Calculated properties

rhombohedral Ir3RhCa2 (R-3m) | r2SCAN meta-GGA | field gradient Vzz (Ca): -0.20 ×10²¹ V/m² | field gradient's asymmetry (Ca): 0.00 | quadrupole coupling size (Ca): 0.195 MHz | highest NQR line (Ca): 0.042 MHz | field gradient Vzz (Rh): -5.37 ×10²¹ V/m² | field gradient's asymmetry (Rh): 0.00
orthorhombic GaCu2YSr2O7 (Ima2) | r²SCAN shifted to the HSE06 gap | refractive index at 589 nm (along a): 1.93 | refractive index at 589 nm (along b): 2.37 | refractive index at 589 nm (along c): 2.35